Simulation summary

Calculations on K3HoSi2O7 (P63/mcm) with r²SCAN yield a 298 K rms displacement ⟨u_c²⟩^(1/2) of oxygen atoms of 0.105 Å and a u_rms,⊥c(O, 298 K) of 0.106 Å.
With r²SCAN, we obtain for RhSbS3 (Pnma) an rms displacement of Rh along the a axis at 298 K of 0.072 Å, a u_rms(Rh) along b at 298 K of 0.062 Å, a 298 K rms displacement ⟨u_c²⟩^(1/2) of rhodium atoms of 0.075 Å, an rms displacement of Sb along the a axis at 298 K of 0.100 Å, a u_rms(Sb) along b at 298 K of 0.089 Å and a 298 K rms displacement ⟨u_c²⟩^(1/2) of antimony atoms of 0.128 Å.
With r²SCAN, we obtain for In6ReO12 (R-3) a 298 K rms displacement ⟨u_c²⟩^(1/2) of indium atoms of 0.073 Å, a u_rms,⊥c(In, 298 K) of 0.083 Å, a 298 K rms displacement ⟨u_c²⟩^(1/2) of rhenium atoms of 0.058 Å, a u_rms,⊥c(Re, 298 K) of 0.058 Å, a 298 K rms displacement ⟨u_c²⟩^(1/2) of oxygen atoms of 0.081 Å and a u_rms,⊥c(O, 298 K) of 0.099 Å.
Calculations on BaCa2F6 (C2/m) with r²SCAN yield an rms displacement of Ba along the a axis at 298 K of 0.149 Å, a u_rms(Ba) along b at 298 K of 0.102 Å, a 298 K rms displacement ⟨u_c²⟩^(1/2) of barium atoms of 0.105 Å, an rms displacement of Ca along the a axis at 298 K of 0.105 Å, a u_rms(Ca) along b at 298 K of 0.103 Å and a 298 K rms displacement ⟨u_c²⟩^(1/2) of calcium atoms of 0.109 Å.
With r2SCAN+U, we obtain for kosmochlor (NaCrSi2O6) an rms displacement of Si along the a axis at 298 K of 0.058 Å, a u_rms(Si) along b at 298 K of 0.061 Å, a 298 K rms displacement ⟨u_c²⟩^(1/2) of silicon atoms of 0.058 Å, an rms displacement of O along the a axis at 298 K of 0.074 Å, a u_rms(O) along b at 298 K of 0.079 Å and a 298 K rms displacement ⟨u_c²⟩^(1/2) of oxygen atoms of 0.075 Å.
With r²SCAN, we obtain for euclase (BeAlSiO4(OH)) an rms displacement of Be along the a axis at 298 K of 0.073 Å, a u_rms(Be) along b at 298 K of 0.068 Å, a 298 K rms displacement ⟨u_c²⟩^(1/2) of beryllium atoms of 0.067 Å, an rms displacement of Al along the a axis at 298 K of 0.059 Å, a u_rms(Al) along b at 298 K of 0.062 Å and a 298 K rms displacement ⟨u_c²⟩^(1/2) of aluminum atoms of 0.055 Å.
Calculations on BaSrSiS4 (P21/m) with r2SCAN+rVV10 yield an rms displacement of Ba along the a axis at 298 K of 0.125 Å, a u_rms(Ba) along b at 298 K of 0.118 Å, a 298 K rms displacement ⟨u_c²⟩^(1/2) of barium atoms of 0.098 Å, an rms displacement of Sr along the a axis at 298 K of 0.116 Å, a u_rms(Sr) along b at 298 K of 0.159 Å and a 298 K rms displacement ⟨u_c²⟩^(1/2) of strontium atoms of 0.099 Å.
With r2SCAN+rVV10, we obtain for europium(II) iodide (P21/c) an rms displacement of Eu along the a axis at 298 K of 0.146 Å, a u_rms(Eu) along b at 298 K of 0.125 Å, a 298 K rms displacement ⟨u_c²⟩^(1/2) of europium atoms of 0.141 Å, an rms displacement of I along the a axis at 298 K of 0.154 Å, a u_rms(I) along b at 298 K of 0.144 Å and a 298 K rms displacement ⟨u_c²⟩^(1/2) of iodine atoms of 0.151 Å.
Calculations on ordered Hg0.2Cd0.8O (C2/m) with r²SCAN yield an rms displacement of O along the a axis at 298 K of 0.100 Å, a u_rms(O) along b at 298 K of 0.104 Å and a 298 K rms displacement ⟨u_c²⟩^(1/2) of oxygen atoms of 0.099 Å.
With r²SCAN, we obtain for distrontium cuprate (Immm) an rms displacement of Sr along the a axis at 298 K of 0.074 Å, a u_rms(Sr) along b at 298 K of 0.077 Å, a 298 K rms displacement ⟨u_c²⟩^(1/2) of strontium atoms of 0.069 Å, an rms displacement of Cu along the a axis at 298 K of 0.081 Å, a u_rms(Cu) along b at 298 K of 0.062 Å and a 298 K rms displacement ⟨u_c²⟩^(1/2) of copper atoms of 0.063 Å.
With r²SCAN, we obtain for Sr2LaSbO6 (R-3) a 298 K rms displacement ⟨u_c²⟩^(1/2) of oxygen atoms of 0.123 Å and a u_rms,⊥c(O, 298 K) of 0.107 Å.
With r²SCAN, we obtain for Ta5B6 (Cmmm) an rms displacement of Ta along the a axis at 298 K of 0.041 Å, a u_rms(Ta) along b at 298 K of 0.041 Å, a 298 K rms displacement ⟨u_c²⟩^(1/2) of tantalum atoms of 0.043 Å, an rms displacement of B along the a axis at 298 K of 0.058 Å, a u_rms(B) along b at 298 K of 0.061 Å and a 298 K rms displacement ⟨u_c²⟩^(1/2) of boron atoms of 0.059 Å.